Computed values

[MACE-MPA-0 (machine-learned potential)] Ni3Ba2P3 (space group Immm, no. 71): lowest zone-center optical phonon frequency (negative if imaginary) = 18.50 cm^-1
[r2SCAN meta-GGA] Sc4PAsBi2 (space group Imma), C2/m order with 46% unlike pairs: energy difference ΔE with respect to the P2/m arrangement having 46% dissimilar-atom pairs = 4.718 meV per atom
[DFT (PBEsol)] Ru3CoMn2Ca3As6 (space group F222, no. 22): density of states within about 0.4 eV of the Fermi energy = 0.592 states/eV per atom, spin polarization P close to the Fermi level = -26.04 %, largest on-site spin moment = 1.967 μB
[r2SCAN meta-GGA] Sb2SO6 (space group Ccce), on the lattice of Sb2SeO6: absorption edge at α = 10 μm⁻¹ = 3.292 eV, reflectivity at 589 nm = 18.27 %, index of refraction at 589 nm = 2.493, optical extinction coefficient at a wavelength of 589 nm = 0.000, index of refraction at 193 nm = 2.068, optical extinction coefficient at a wavelength of 193 nm = 1.718
[r2SCAN meta-GGA] Co2TaB (space group P21/c, no. 14): a-axis lattice constant = 4.564 angstrom, cell length b = 6.321 angstrom, lattice parameter c = 6.221 angstrom, ρ = 12.22 g/cm3, average nearest-neighbour interatomic distance = 2.160 angstrom, β angle of the conventional unit cell = 110.3 °
[r2SCAN meta-GGA] ScSrBa2O6 (space group Fm-3m, no. 225): a-axis lattice constant = 8.788 angstrom, ρ = 4.925 g/cm3, average nearest-neighbour interatomic distance = 2.293 angstrom, minimum first-shell coordination distance d_min of Sc = 2.053 angstrom, d_max from Sc to its first coordination shell = 2.053 angstrom
[mBEEF] Co4IrTa (space group F-43m, no. 216) (remark: doubtful): ΔEf = -0.2 eV atom⁻¹
[r2SCAN-L] metallic rhodium (space group Fm-3m, no. 225), under uniaxial strain of +2% in the [110] direction: density of states within about 0.2 eV of the Fermi energy = 1.429 states/eV per atom, avg. Fermi velocity vF = 5.651 10⁵ m/s, total energy per atom referenced to zero strain = 6.777 meV per atom, uniaxial normal stress (compression negative) = 7.240 GPa
[r2SCAN meta-GGA] NiAgIr6 (space group P4/mmm), on the lattice of PtAgIr6: magnetic moment per atom = 0.5 μ_B/atom
[DFT (PBEsol)] Ag7Co2Sn2Sb (space group P-3m1), at 12 GPa: atomic volume = 16 A^3/atom
[MACE-MPA-0 (machine-learned potential)] 2H delafossite copper(I) gallium oxide, under uniaxial strain of +1% in the [0001] direction: total energy per atom referenced to zero strain = 1.211 meV per atom, uniaxial normal stress (compression negative) = 3.381 GPa
[PET-OMat-S (machine-learned potential)] Cu3V4InO12 (space group Im-3, no. 204): bulk modulus K = 202 GPa